Relaxed structures from a DFT study of the reaction O-H* + Ti(NMe2)4 → O-Ti(NMe2)3* + HNMe2 (first ligand exchange) on GaAs(110), with one OH on each top Ga and one H on each top As

They can include metastable forms and reference structures, such as a clean host or a free molecule. Learned potentials proposed many of the starting structures, and made any amorphous part.

A slab (As30C8Ga30H48N4O12Ti), relaxed in r2SCAN+rVV10 with the first 42 atoms held:
133
Lattice="11.9803 0 0 0 11.2952 0 0 0 30" pbc="T T F"
H 0.693 4.458 6.005
H 4.683 4.457 6.003
H 8.671 4.458 6
H 0.688 10.106 6.002
H 4.677 10.106 6
H 8.676 10.107 6.001
O 3.862 4.509 6.504
O 7.853 4.507 6.505
O 11.853 4.505 6.507
O 3.858 10.156 6.505
O 7.857 10.155 6.505
O 11.848 10.156 6.504
H 2.028 2.266 6.864
H 6.022 2.264 6.863
H 10.014 2.266 6.864
H 2.027 7.912 6.863
H 6.022 7.912 6.863
H 10.016 7.911 6.863
Ga 0.007 5.607 7.942
Ga 4 5.609 7.94
Ga 7.993 5.608 7.941
Ga 0.006 11.257 7.94
Ga 3.999 11.257 7.94
Ga 7.994 11.256 7.94
As 2.003 1.36 8.065
As 5.997 1.359 8.065
As 9.991 1.36 8.066
As 2.004 7.007 8.065
As 5.997 7.007 8.065
As 9.991 7.006 8.065
Ga 1.995 2.848 10.015
Ga 5.989 2.847 10.014
Ga 9.982 2.848 10.015
As 0 4.254 9.992
As 3.993 4.253 9.988
As 7.986 4.253 9.988
Ga 1.995 8.495 10.015
Ga 5.989 8.495 10.014
Ga 9.983 8.493 10.014
As -0.001 9.901 9.988
As 3.993 9.901 9.988
As 7.987 9.9 9.988
Ga 3.988 0.001 12.003
Ga 7.995 0.01 11.987
As 1.995 1.414 11.987
As 5.989 1.413 11.992
As 9.989 1.418 11.989
Ga 3.994 5.639 12.002
Ga 7.981 5.645 11.998
Ga -0.001 5.653 11.993
As 2.002 7.06 11.989
As 5.985 7.065 11.982
As 9.979 7.059 11.996
Ga 0 11.288 11.999
Ga 5.991 8.548 13.914
Ga 2.001 2.835 13.968
Ga 5.984 2.824 13.984
Ga 9.98 2.846 13.967
As 0.003 4.239 13.985
As 7.979 4.243 14.006
As 3.998 4.251 14.022
Ga 2.004 8.483 13.969
Ga 9.982 8.478 13.982
As 0 9.882 13.999
As 3.98 9.925 14.033
As 8.004 9.914 13.989
As 6.012 7.086 15.841
As 5.984 1.331 15.94
As 1.967 1.361 15.922
As 9.994 1.358 15.907
As 2.013 6.986 15.917
As 9.997 6.977 15.938
Ga 0.023 5.571 16.029
Ga 7.949 5.637 16.03
Ga 4.055 5.65 16.055
Ga 11.976 11.219 16.055
Ga 3.951 11.274 16.117
Ga 7.998 11.253 16.051
H 6.078 7.999 17.032
H 1.929 2.311 17.082
H 6.045 2.276 17.108
H 10.032 2.262 17.112
H 1.985 7.944 17.074
H 10.035 7.889 17.136
O 11.952 4.379 17.404
O 11.844 10.092 17.446
O 4.198 4.631 17.549
O 7.565 4.632 17.501
O 7.949 10.169 17.507
O 3.828 10.172 17.579
H 5.124 4.613 17.829
H 8.831 10.048 17.877
H 8.344 4.299 17.958
H 4.705 9.966 17.963
H 0.586 10.191 18.117
H 0.465 4.676 18.175
H 4.287 7.857 18.789
H 2.778 3.019 18.868
H 5.094 2.66 19.007
H 2.261 8.075 19.139
H 5.997 7.777 19.221
H 0.501 8.215 19.173
H 1.624 1.779 19.408
H 5.748 1.117 19.581
N 3.65 1.248 19.592
C 2.593 2.237 19.618
C 5.006 8.099 19.574
C 4.956 1.854 19.739
C 1.427 8.531 19.677
N 1.55 9.98 19.693
N 5.003 9.515 19.885
Ti 3.398 10.674 19.907
H 11.499 10.343 20.144
H 7.067 9.686 20.263
H 4.772 7.475 20.454
H 0.627 0.335 20.631
H 2.525 2.745 20.593
C 0.518 10.547 20.552
H 5.095 2.298 20.737
H 1.409 8.105 20.692
C 6.106 9.823 20.777
H 6.051 10.853 21.129
H 0.562 10.134 21.57
H 6.102 9.171 21.665
N 3.346 10.823 21.832
H 3.369 8.721 21.939
H 3.384 1.598 22.138
C 3.291 9.594 22.593
C 3.293 0.672 22.703
H 2.352 9.502 23.162
H 2.348 0.713 23.27
H 4.113 9.535 23.323
H 4.105 0.648 23.448

A slab (As30C8Ga30H48N4O12Ti), relaxed in r2SCAN+rVV10 with the first 42 atoms held:
133
Lattice="11.9803 0 0 0 11.2952 0 0 0 30" pbc="T T F"
H 0.693 4.458 6.005
H 4.683 4.457 6.003
H 8.671 4.458 6
H 0.688 10.106 6.002
H 4.677 10.106 6
H 8.676 10.107 6.001
O 3.862 4.509 6.504
O 7.853 4.507 6.505
O 11.853 4.505 6.507
O 3.858 10.156 6.505
O 7.857 10.155 6.505
O 11.848 10.156 6.504
H 2.028 2.266 6.864
H 6.022 2.264 6.863
H 10.014 2.266 6.864
H 2.027 7.912 6.863
H 6.022 7.912 6.863
H 10.016 7.911 6.863
Ga 0.007 5.607 7.942
Ga 4 5.609 7.94
Ga 7.993 5.608 7.941
Ga 0.006 11.257 7.94
Ga 3.999 11.257 7.94
Ga 7.994 11.256 7.94
As 2.003 1.36 8.065
As 5.997 1.359 8.065
As 9.991 1.36 8.066
As 2.004 7.007 8.065
As 5.997 7.007 8.065
As 9.991 7.006 8.065
Ga 1.995 2.848 10.015
Ga 5.989 2.847 10.014
Ga 9.982 2.848 10.015
As 0 4.254 9.992
As 3.993 4.253 9.988
As 7.986 4.253 9.988
Ga 1.995 8.495 10.015
Ga 5.989 8.495 10.014
Ga 9.983 8.493 10.014
As -0.001 9.901 9.988
As 3.993 9.901 9.988
As 7.987 9.9 9.988
Ga 3.997 0.01 11.993
Ga 7.99 0.002 11.998
Ga 11.971 0.006 11.993
As 1.995 1.414 11.985
As 5.992 1.421 12.001
As 9.981 1.423 11.993
Ga 3.998 5.631 12.009
Ga 7.98 5.642 11.999
Ga 11.975 5.647 11.997
As 2 7.048 11.965
As 5.987 7.061 11.989
As 9.978 7.059 11.998
Ga 1.992 8.52 13.892
Ga 5.993 8.513 13.947
Ga 1.991 2.828 13.97
Ga 5.982 2.821 14.008
Ga 9.988 2.853 13.973
As 3.989 4.248 14.038
As 7.978 4.239 14.007
As 0.006 4.254 14.004
Ga 9.986 8.478 13.986
As 3.992 9.912 13.999
As 7.998 9.902 14.006
As 11.971 9.905 13.996
As 1.989 7.079 15.835
As 1.978 1.331 15.909
As 9.998 1.368 15.915
As 6.012 7.042 15.89
As 9.996 6.979 15.947
As 5.982 1.307 15.962
Ga 0.047 5.622 16.045
Ga 7.976 5.604 16.044
Ga 3.982 5.702 16.038
Ga 3.954 11.219 16.089
Ga 8.016 11.246 16.071
Ga 11.966 11.222 16.082
H 1.986 8.076 16.959
H 6.022 2.233 17.149
H 1.978 2.294 17.06
H 10.018 2.269 17.121
H 10.015 7.893 17.142
H 6.056 7.963 17.077
O 0.108 4.544 17.505
O 7.742 4.511 17.477
O 3.845 10.093 17.523
O 11.707 10.138 17.501
O 8.044 10.163 17.527
O 3.807 4.75 17.576
H 0.973 4.587 17.929
H 8.944 10.087 17.868
H 4.663 4.559 17.974
H 0.524 9.859 17.994
H 8.508 4.479 18.058
H 4.641 10.163 18.114
H 3.356 2.637 18.595
H 0.977 2.168 18.872
H 1.224 7.073 18.924
H 2.926 7.534 18.865
H 4.907 8.001 19.068
H 4.546 1.487 19.222
H 6.541 8.624 19.324
C 3.559 1.922 19.404
C 2.01 7.639 19.448
N 2.55 0.888 19.471
H 0.468 0.639 19.587
C 1.22 1.428 19.649
N 1.634 9.032 19.612
C 5.523 8.604 19.74
H 11.56 8.626 19.869
N 4.994 9.95 19.866
Ti 3.043 10.379 19.858
H 3.615 2.508 20.336
H 6.842 10.876 20.272
H 2.161 7.135 20.416
C 0.412 9.108 20.399
H 1.109 1.94 20.617
H 0.129 10.142 20.59
H 5.572 8.084 20.711
C 5.854 10.736 20.732
H 5.427 0.426 20.926
H 0.529 8.605 21.371
H 6.004 10.248 21.707
N 2.876 10.552 21.767
H 3.196 8.474 21.89
H 2.652 1.319 22.031
C 3.109 9.35 22.539
C 2.801 0.415 22.618
H 4.036 9.418 23.129
H 3.721 0.544 23.211
H 2.29 9.156 23.248
H 1.971 0.335 23.337

A slab (As30C8Ga30H48N4O12Ti), relaxed in r2SCAN+rVV10 with the first 42 atoms held:
133
Lattice="11.9803 0 0 0 11.2952 0 0 0 30" pbc="T T F"
H 0.693 4.458 6.005
H 4.683 4.457 6.003
H 8.671 4.458 6
H 0.688 10.106 6.002
H 4.677 10.106 6
H 8.676 10.107 6.001
O 3.862 4.509 6.504
O 7.853 4.507 6.505
O 11.853 4.505 6.507
O 3.858 10.156 6.505
O 7.857 10.155 6.505
O 11.848 10.156 6.504
H 2.028 2.266 6.864
H 6.022 2.264 6.863
H 10.014 2.266 6.864
H 2.027 7.912 6.863
H 6.022 7.912 6.863
H 10.016 7.911 6.863
Ga 0.007 5.607 7.942
Ga 4 5.609 7.94
Ga 7.993 5.608 7.941
Ga 0.006 11.257 7.94
Ga 3.999 11.257 7.94
Ga 7.994 11.256 7.94
As 2.003 1.36 8.065
As 5.997 1.359 8.065
As 9.991 1.36 8.066
As 2.004 7.007 8.065
As 5.997 7.007 8.065
As 9.991 7.006 8.065
Ga 1.995 2.848 10.015
Ga 5.989 2.847 10.014
Ga 9.982 2.848 10.015
As 0 4.254 9.992
As 3.993 4.253 9.988
As 7.986 4.253 9.988
Ga 1.995 8.495 10.015
Ga 5.989 8.495 10.014
Ga 9.983 8.493 10.014
As -0.001 9.901 9.988
As 3.993 9.901 9.988
As 7.987 9.9 9.988
Ga 0 -0.001 11.998
Ga 3.989 0.004 11.998
Ga 7.99 0.012 11.988
As 1.995 1.417 11.985
As 5.987 1.418 12.001
As 9.988 1.42 11.992
Ga 3.997 5.63 12.006
Ga 7.981 5.645 12
Ga 11.979 5.648 11.994
As 2.001 7.049 11.972
As 5.985 7.061 11.987
As 9.981 7.059 11.996
Ga 1.995 8.478 13.935
Ga 5.994 8.532 13.931
Ga 1.991 2.828 13.973
Ga 5.975 2.816 14.008
Ga 9.995 2.852 13.969
As 3.989 4.248 14.033
As 7.977 4.229 14.004
As 0.007 4.256 14
Ga 9.988 8.5 13.967
As 0.007 9.899 14.005
As 3.979 9.906 14.008
As 7.997 9.913 13.988
As 1.976 1.346 15.922
As 9.994 1.362 15.908
As 1.993 7.017 15.889
As 9.982 7.01 15.921
As 6.012 7.069 15.87
As 5.983 1.299 15.961
Ga 0.003 5.615 16.049
Ga 7.97 5.62 16.004
Ga 4.021 5.671 16.056
Ga 3.948 11.225 16.09
Ga 8.017 11.237 16.059
Ga 11.97 11.226 16.087
H 1.972 8.027 17.001
H 1.97 2.323 17.062
H 9.965 2.257 17.119
H 9.996 7.919 17.12
H 6.061 7.986 17.061
H 6.022 2.216 17.155
O 7.861 4.472 17.424
O 0.07 4.538 17.509
O 3.851 10.109 17.531
O 8.073 10.148 17.51
O 11.704 10.137 17.503
O 4.108 4.667 17.562
H 5.029 4.465 17.767
H 8.976 10.094 17.848
H 11.171 4.374 17.866
H 0.523 9.83 17.974
H 4.64 10.211 18.13
H 7.911 4.928 18.27
H 3.245 2.704 18.652
H 0.91 2.175 18.852
H 3.012 7.543 18.893
H 1.335 7.004 18.978
H 4.968 8.083 19.073
H 4.458 1.559 19.233
H 6.58 8.757 19.337
C 3.46 1.961 19.43
H 0.398 0.6 19.472
N 2.478 0.897 19.454
C 2.092 7.628 19.475
C 1.128 1.401 19.601
N 1.658 9.01 19.59
C 5.561 8.703 19.748
H 11.599 8.532 19.845
Ti 3.022 10.404 19.844
N 4.989 10.032 19.873
H 6.81 11 20.308
H 3.499 2.512 20.384
C 0.428 9.062 20.366
H 2.27 7.168 20.461
H 0.103 10.09 20.522
H 0.967 1.866 20.585
H 5.62 8.183 20.718
C 5.816 10.84 20.75
H 5.366 0.522 20.931
H 0.555 8.594 21.353
H 5.961 10.358 21.729
N 2.839 10.572 21.754
H 3.309 8.523 21.875
H 2.479 1.319 22.021
C 3.127 9.383 22.526
C 2.66 0.42 22.607
H 3.547 0.599 23.236
H 2.295 9.119 23.197
H 4.02 9.514 23.157
H 1.809 0.285 23.294

A slab (As30C6Ga30H41N3O12Ti), relaxed in r2SCAN+rVV10 with the first 42 atoms held:
123
Lattice="11.9803 0 0 0 11.2952 0 0 0 30" pbc="T T F"
H 0.693 4.458 6.005
H 4.683 4.457 6.003
H 8.671 4.458 6
H 0.688 10.106 6.002
H 4.677 10.106 6
H 8.676 10.107 6.001
O 3.862 4.509 6.504
O 7.853 4.507 6.505
O 11.853 4.505 6.507
O 3.858 10.156 6.505
O 7.857 10.155 6.505
O 11.848 10.156 6.504
H 2.028 2.266 6.864
H 6.022 2.264 6.863
H 10.014 2.266 6.864
H 2.027 7.912 6.863
H 6.022 7.912 6.863
H 10.016 7.911 6.863
Ga 0.007 5.607 7.942
Ga 4 5.609 7.94
Ga 7.993 5.608 7.941
Ga 0.006 11.257 7.94
Ga 3.999 11.257 7.94
Ga 7.994 11.256 7.94
As 2.003 1.36 8.065
As 5.997 1.359 8.065
As 9.991 1.36 8.066
As 2.004 7.007 8.065
As 5.997 7.007 8.065
As 9.991 7.006 8.065
Ga 1.995 2.848 10.015
Ga 5.989 2.847 10.014
Ga 9.982 2.848 10.015
As 0 4.254 9.992
As 3.993 4.253 9.988
As 7.986 4.253 9.988
Ga 1.995 8.495 10.015
Ga 5.989 8.495 10.014
Ga 9.983 8.493 10.014
As -0.001 9.901 9.988
As 3.993 9.901 9.988
As 7.987 9.9 9.988
Ga 3.994 0.002 11.991
Ga 11.977 0.001 11.998
As 1.997 1.412 11.999
As 5.995 1.41 11.972
As 9.98 1.418 12.005
Ga 0.003 5.641 12.007
Ga 3.986 5.661 11.983
Ga 7.992 5.662 11.983
As 1.992 7.071 11.994
As 5.989 7.063 11.987
As 9.99 7.068 11.995
Ga 7.991 11.287 12.002
Ga 5.987 2.943 13.858
Ga 2.014 2.829 13.988
Ga 9.962 2.862 13.98
As 0.006 4.231 14.019
As 3.973 4.284 13.992
As 7.992 4.306 14.002
Ga 5.993 8.388 14.039
Ga 2.003 8.476 13.995
Ga 9.978 8.472 13.996
As -0.001 9.874 13.996
As 4.019 9.871 13.983
As 7.966 9.867 13.998
As 6.006 1.503 15.799
As 2.019 1.292 15.949
As 9.979 1.34 15.934
As 2.037 6.969 15.924
As 9.958 6.976 15.935
Ga 4.115 0.007 15.959
Ga 7.926 0.014 15.966
Ga 0.009 5.616 16.049
Ga 4.163 5.681 16.02
Ga 11.968 11.196 16.035
Ga 7.846 5.698 16.05
As 5.985 7.232 16.152
H 5.97 2.403 16.999
H 4.695 9.261 16.973
H 1.983 2.208 17.145
H 9.935 2.234 17.147
H 1.971 7.908 17.105
H 10.02 7.925 17.106
O 11.958 10.044 17.446
O 4.578 10.132 17.398
O 0.137 4.551 17.522
O 4.241 4.616 17.516
O 7.976 4.571 17.486
O 7.554 10.356 17.489
H 3.372 4.27 17.746
H 7.102 4.434 17.87
H 11.249 4.383 17.902
H 11.646 10.463 18.254
H 5.201 7.952 18.397
H 3.896 1.956 18.671
Ti 6.305 10.348 18.746
H 3.484 0.259 18.999
H 6.076 2.767 19.114
N 5.52 0.739 19.246
H 7.336 7.33 19.156
H 9.16 9.62 19.168
C 4.118 1.088 19.313
N 5.506 8.356 19.289
H 7.403 1.649 19.498
C 6.345 1.854 19.667
H 3.579 9.107 19.666
C 6.486 7.401 19.835
H 6.036 6.409 19.939
C 4.332 8.498 20.166
C 8.869 9.815 20.199
H 3.829 1.371 20.337
N 7.499 10.277 20.26
H 3.902 7.52 20.403
H 9.55 10.572 20.621
H 6.204 2.077 20.736
H 6.831 7.755 20.804
H 9.021 8.895 20.785
H 4.631 8.983 21.096
C 7.102 10.565 21.618
H 6.097 10.992 21.642
H 7.79 11.284 22.088
H 7.11 9.664 22.252

A slab (As30C6Ga30H41N3O12Ti), relaxed in r2SCAN+rVV10 with the first 42 atoms held:
123
Lattice="11.9803 0 0 0 11.2952 0 0 0 30" pbc="T T F"
H 0.693 4.458 6.005
H 4.683 4.457 6.003
H 8.671 4.458 6
H 0.688 10.106 6.002
H 4.677 10.106 6
H 8.676 10.107 6.001
O 3.862 4.509 6.504
O 7.853 4.507 6.505
O 11.853 4.505 6.507
O 3.858 10.156 6.505
O 7.857 10.155 6.505
O 11.848 10.156 6.504
H 2.028 2.266 6.864
H 6.022 2.264 6.863
H 10.014 2.266 6.864
H 2.027 7.912 6.863
H 6.022 7.912 6.863
H 10.016 7.911 6.863
Ga 0.007 5.607 7.942
Ga 4 5.609 7.94
Ga 7.993 5.608 7.941
Ga 0.006 11.257 7.94
Ga 3.999 11.257 7.94
Ga 7.994 11.256 7.94
As 2.003 1.36 8.065
As 5.997 1.359 8.065
As 9.991 1.36 8.066
As 2.004 7.007 8.065
As 5.997 7.007 8.065
As 9.991 7.006 8.065
Ga 1.995 2.848 10.015
Ga 5.989 2.847 10.014
Ga 9.982 2.848 10.015
As 0 4.254 9.992
As 3.993 4.253 9.988
As 7.986 4.253 9.988
Ga 1.995 8.495 10.015
Ga 5.989 8.495 10.014
Ga 9.983 8.493 10.014
As -0.001 9.901 9.988
As 3.993 9.901 9.988
As 7.987 9.9 9.988
Ga 3.99 0.005 11.989
Ga 11.976 -0.001 12
As 1.993 1.413 11.999
As 5.993 1.411 11.974
As 9.98 1.42 12.006
Ga 0.003 5.639 12.006
Ga 3.985 5.658 11.985
Ga 7.993 5.659 11.985
As 1.992 7.07 11.994
As 5.989 7.06 11.981
As 9.99 7.066 11.995
Ga 7.993 11.29 11.999
Ga 5.988 2.94 13.866
Ga 2.013 2.826 13.992
Ga 9.96 2.86 13.986
As 0.005 4.228 14.016
As 3.973 4.281 13.997
As 7.99 4.306 14.008
Ga 5.99 8.401 14.019
Ga 2.001 8.474 13.995
Ga 9.975 8.465 13.999
As 4.013 9.875 13.977
As 7.968 9.869 13.992
As 11.976 9.87 13.999
As 6.007 1.498 15.805
As 2.016 1.288 15.949
As 9.974 1.334 15.938
As 2.032 6.964 15.926
As 9.948 6.968 15.943
Ga 4.113 0.005 15.957
Ga 7.921 0.002 15.97
Ga 0.001 5.608 16.048
Ga 4.173 5.695 16.013
Ga 11.964 11.193 16.038
Ga 7.823 5.708 16.051
As 5.981 7.259 16.128
H 5.978 2.395 17.008
H 4.701 9.26 16.961
H 1.985 2.206 17.145
H 1.964 7.909 17.103
H 10.015 7.923 17.109
H 9.941 2.227 17.152
O 11.956 10.042 17.449
O 4.577 10.126 17.392
O 0.129 4.507 17.495
O 7.864 4.596 17.502
O 4.309 4.662 17.529
O 7.551 10.332 17.484
H 3.454 4.32 17.812
H 6.964 4.492 17.836
H 11.275 4.446 17.972
H 11.588 10.443 18.242
H 5.151 7.929 18.381
H 3.971 1.955 18.636
Ti 6.303 10.303 18.742
H 3.501 0.274 18.972
H 6.185 2.703 19.129
H 7.26 7.239 19.133
H 9.141 9.519 19.147
N 5.544 0.698 19.265
C 4.152 1.089 19.292
N 5.461 8.319 19.277
H 7.443 1.544 19.597
C 6.387 1.791 19.709
H 3.552 9.113 19.652
C 6.417 7.337 19.817
H 5.939 6.357 19.923
C 4.288 8.483 20.151
C 8.854 9.697 20.184
H 3.848 1.391 20.306
N 7.495 10.19 20.254
H 3.833 7.515 20.38
H 9.553 10.426 20.623
H 8.984 8.759 20.746
H 6.199 2.037 20.765
H 6.778 7.68 20.784
H 4.596 8.954 21.085
C 7.106 10.467 21.617
H 6.113 10.919 21.648
H 7.813 11.161 22.096
H 7.09 9.557 22.239

A slab (As30C6Ga30H41N3O12Ti), relaxed in r2SCAN+rVV10 with the first 42 atoms held:
123
Lattice="11.9803 0 0 0 11.2952 0 0 0 30" pbc="T T F"
H 0.693 4.458 6.005
H 4.683 4.457 6.003
H 8.671 4.458 6
H 0.688 10.106 6.002
H 4.677 10.106 6
H 8.676 10.107 6.001
O 3.862 4.509 6.504
O 7.853 4.507 6.505
O 11.853 4.505 6.507
O 3.858 10.156 6.505
O 7.857 10.155 6.505
O 11.848 10.156 6.504
H 2.028 2.266 6.864
H 6.022 2.264 6.863
H 10.014 2.266 6.864
H 2.027 7.912 6.863
H 6.022 7.912 6.863
H 10.016 7.911 6.863
Ga 0.007 5.607 7.942
Ga 4 5.609 7.94
Ga 7.993 5.608 7.941
Ga 0.006 11.257 7.94
Ga 3.999 11.257 7.94
Ga 7.994 11.256 7.94
As 2.003 1.36 8.065
As 5.997 1.359 8.065
As 9.991 1.36 8.066
As 2.004 7.007 8.065
As 5.997 7.007 8.065
As 9.991 7.006 8.065
Ga 1.995 2.848 10.015
Ga 5.989 2.847 10.014
Ga 9.982 2.848 10.015
As 0 4.254 9.992
As 3.993 4.253 9.988
As 7.986 4.253 9.988
Ga 1.995 8.495 10.015
Ga 5.989 8.495 10.014
Ga 9.983 8.493 10.014
As -0.001 9.901 9.988
As 3.993 9.901 9.988
As 7.987 9.9 9.988
Ga 11.973 0.011 11.989
As 1.999 1.407 11.997
As 5.994 1.413 11.973
As 9.97 1.416 12.004
Ga 0.005 5.647 12.003
Ga 3.989 5.658 11.984
Ga 7.99 5.661 11.984
As 1.997 7.073 11.992
As 5.989 7.065 11.994
As 9.989 7.068 11.994
Ga 4 11.294 11.995
Ga 7.981 11.28 12.006
Ga 5.989 2.94 13.864
Ga 2.025 2.819 13.988
Ga 9.956 2.861 13.978
As 0.009 4.215 14.002
As 3.973 4.282 13.99
As 7.99 4.309 14.007
Ga 2.001 8.503 13.973
Ga 9.975 8.481 13.988
As 4.03 9.877 13.995
As 7.954 9.86 14.006
As 11.974 9.883 13.978
Ga 5.985 8.362 14.072
As 6.021 1.518 15.815
As 9.994 1.331 15.927
As 2.01 7.002 15.891
As 9.947 6.987 15.922
Ga 4.132 0.021 15.973
Ga 7.931 0.013 15.972
As 2.027 1.287 15.951
Ga 11.976 5.616 15.995
Ga 4.098 5.659 16.038
Ga 0.001 11.188 16.022
Ga 7.833 5.69 16.07
As 5.949 7.184 16.187
H 6.019 2.449 16.993
H 4.706 9.279 16.998
H 1.985 2.201 17.148
H 1.934 7.936 17.076
H 10.042 7.937 17.09
H 10.013 2.214 17.15
O 0.066 4.442 17.403
O 11.952 10.036 17.435
O 4.606 10.155 17.414
O 3.919 4.585 17.511
O 7.905 4.58 17.519
O 7.58 10.338 17.486
H 8.784 4.198 17.611
H 2.99 4.358 17.631
H 11.952 4.89 18.249
H 11.658 10.467 18.243
H 5.214 7.979 18.416
H 4.066 2.063 18.592
Ti 6.345 10.36 18.757
H 3.565 0.39 18.953
H 6.337 2.762 19.02
N 5.616 0.779 19.232
H 7.325 7.324 19.198
H 9.19 9.572 19.159
C 4.231 1.199 19.256
N 5.512 8.382 19.311
H 7.534 1.574 19.566
C 6.487 1.867 19.641
H 3.601 9.18 19.675
C 6.472 7.414 19.87
H 6.008 6.428 19.973
C 4.329 8.539 20.173
C 8.909 9.773 20.193
H 3.938 1.519 20.268
N 7.55 10.265 20.261
H 3.868 7.57 20.385
H 9.609 10.515 20.61
H 6.286 2.161 20.683
H 6.814 7.769 20.841
H 9.045 8.85 20.778
H 4.629 8.998 21.116
C 7.172 10.581 21.618
H 6.176 11.029 21.645
H 7.878 11.293 22.069
H 7.168 9.69 22.268

A slab (As30C6Ga30H41N3O12Ti), relaxed in r2SCAN+rVV10 with the first 42 atoms held:
123
Lattice="11.9803 0 0 0 11.2952 0 0 0 30" pbc="T T F"
H 0.693 4.458 6.005
H 4.682 4.457 6.003
H 8.671 4.458 6
H 0.688 10.106 6.002
H 4.677 10.106 6
H 8.676 10.107 6.001
O 3.862 4.509 6.504
O 7.853 4.507 6.505
O 11.853 4.505 6.507
O 3.858 10.156 6.504
O 7.857 10.155 6.505
O 11.848 10.156 6.504
H 2.028 2.266 6.864
H 6.022 2.264 6.863
H 10.014 2.266 6.864
H 2.027 7.912 6.863
H 6.022 7.912 6.863
H 10.016 7.911 6.863
Ga 0.007 5.608 7.942
Ga 4 5.609 7.94
Ga 7.993 5.608 7.94
Ga 0.006 11.257 7.94
Ga 3.999 11.257 7.94
Ga 7.994 11.256 7.94
As 2.003 1.36 8.065
As 5.998 1.359 8.064
As 9.991 1.36 8.066
As 2.004 7.007 8.065
As 5.997 7.007 8.065
As 9.991 7.006 8.065
Ga 1.995 2.848 10.015
Ga 5.989 2.847 10.014
Ga 9.982 2.848 10.015
As 0 4.254 9.992
As 3.993 4.253 9.988
As 7.986 4.253 9.988
Ga 1.995 8.494 10.015
Ga 5.989 8.495 10.014
Ga 9.983 8.494 10.014
As -0.001 9.901 9.988
As 3.993 9.901 9.988
As 7.987 9.9 9.988
Ga 7.987 0.001 12.006
As 2.009 1.401 11.996
As 5.972 1.39 11.957
As 9.986 1.405 11.996
Ga 0.002 5.639 12.009
Ga 3.976 5.684 11.957
Ga 8.001 5.674 11.98
As 1.984 7.076 11.996
As 5.989 7.073 11.991
As 9.996 7.079 12.004
Ga 3.982 11.235 12.034
Ga 0.009 11.292 12.003
Ga 5.969 2.929 13.823
As 3.967 4.286 13.948
Ga 5.878 8.566 13.926
Ga 2.029 2.808 13.988
Ga 9.976 2.808 13.989
As 0.006 4.202 14.01
As 8.005 4.263 13.972
Ga 2.103 8.532 13.958
Ga 9.984 8.506 13.992
As 0.037 9.868 13.999
As 7.957 9.881 14.017
As 3.979 10.059 14.15
As 9.989 1.28 15.949
As 6.081 1.662 15.87
As 2.018 6.98 15.906
As 9.986 6.987 15.921
As 5.974 7.05 15.864
Ga 7.864 0.01 16.002
Ga 0.013 5.584 16.023
Ga 4.033 5.592 16.019
Ga 7.944 5.641 16.004
Ga 0.059 11.188 16.04
As 1.982 1.466 16.091
H 4.409 9.661 16.555
H 6.61 2.723 16.809
Ga 4.143 0.778 17.023
H 10.016 2.213 17.136
H 1.506 2.533 17.052
H 1.981 7.875 17.119
H 5.973 7.901 17.129
H 10.004 7.884 17.132
O 4.432 10.229 17.337
O 4.114 4.456 17.449
O 0.081 10.015 17.434
O 11.891 4.474 17.471
O 7.729 4.626 17.515
O 7.412 10.47 17.57
H 5.021 4.438 17.78
H 8.576 4.39 17.909
H 0.521 4.737 18.166
H 11.646 10.374 18.223
Ti 6.042 10.35 18.709
H 4.386 6.917 18.789
N 4.661 0.814 18.923
H 6.116 2.347 18.927
H 3.618 8.504 18.97
H 6.825 6.731 19.092
N 5.703 8.52 19.2
C 4.421 7.868 19.344
H 3.048 10.798 19.344
H 8.458 0.652 19.367
C 5.232 2.039 19.487
H 4.506 2.86 19.463
H 7.75 8.188 19.504
C 6.796 7.68 19.648
C 3.54 0.376 19.774
H 2.795 1.175 19.881
N 6.963 10.846 20.334
C 8.107 0.433 20.376
H 4.212 7.626 20.398
H 5.533 1.864 20.523
H 6.697 7.435 20.716
H 3.9 0.124 20.779
H 7.882 1.387 20.878
H 8.936 11.264 20.933
H 5.694 9.781 21.617
C 6.51 10.506 21.662
H 6.156 0.091 22.223
H 7.325 10.063 22.255
